ωB97X-D3(BJ) gives IrCl(CO)₃ + SiHCl₃ → Ir(SiCl₃)(CO)₃ + HCl (silylation, gas phase) a TS entropy at 298 K and 1 bar relative to separated reactants (singlet pathway, step 2 of 2) of -172.9 J/(mol K) and a ΔE_ZPE (separated reactants → transition state of singlet step 2 of 2) of -8.5 kJ/mol.